At the optB86b-vdW on r2SCAN geometries level, Ti solute in Ni2Al3 in P-3m1, trigonal (rich limits from the elemental reference phases or the onset of spontaneous vacancy formation, neglecting secondary compound phases) (remark: the same calculation in r2SCAN missed its lab check; this route is in doubt) shows an equilibrium E_a for Ni-vacancy-assisted diffusion from the ground-state site, Ni-rich of 6.22 eV, an equilibrium E_a for Al-vacancy-assisted diffusion from the ground-state site, Ni-rich of 2.47 eV, an equilibrium E_a for Ni-vacancy-assisted diffusion from the ground-state site, Al-rich of 2.10 eV and an equilibrium E_a for Al-vacancy-assisted diffusion from the ground-state site, Al-rich of 3.49 eV.